Task: estimate the RPBE + a Boltzmann size-effect model result for V3PN in Cmcm (orientation-averaged, single crystal, diffuse surface scattering (p = 0)) (remark: not checked against measurements; its bulk resistivity comes from a calculation that missed its lab check; the phonons aren't converged; the mean free path is too short for Boltzmann transport to be reliable).
Answer: thin-film resistivity at 295 K (5 nm thick) 111 μΩ cm, thin-film resistivity at 295 K (10 nm thick) 105 μΩ cm, thin-film resistivity at 295 K (20 nm thick) 102 μΩ cm and thin-film resistivity at 295 K (50 nm thick) 100 μΩ cm

Task: estimate the r2SCAN + a Boltzmann size-effect model result for CrB-type niobium monoboride in Cmcm (J ∥ [001] on (010), single crystal, Fuchs-Sondheimer-type diffuse surfaces with p = 0) (remark: not checked against measurements; its bulk resistivity comes from a calculation that missed its lab check).
Answer: thin-film resistivity at 295 K (5 nm thick) 20.6 μΩ cm, thin-film resistivity at 295 K (10 nm thick) 14.8 μΩ cm and thin-film resistivity at 295 K (20 nm thick) 11.5 μΩ cm